First-principles data

NbTe3 in P21/m; r²SCAN+rVV10; net magnetization 0.0 μB per atom
Y3InO6 in Ia-3; HSEsol; net magnetization 0.0 μB per atom
Cu2InS3 in Fdd2; r2SCAN; net magnetization 0.0 μB per atom
Ti2Ni3P3 in Pnma; r2SCAN; net magnetization 0.0 μB per atom
TiW2O8 in C2/c; r²SCAN+rVV10; net magnetization 0.0 μB per atom
GdMg2Cu in Cmcm; r2SCAN; net magnetization 0.0 μB per atom
La4Cu2O in C2/m; r²SCAN+rVV10 (remark: the magnetic order is undecided); net magnetization 0.1 μB per atom
Hf2Se in P63/mmc; r²SCAN+rVV10; net magnetization 0.0 μB per atom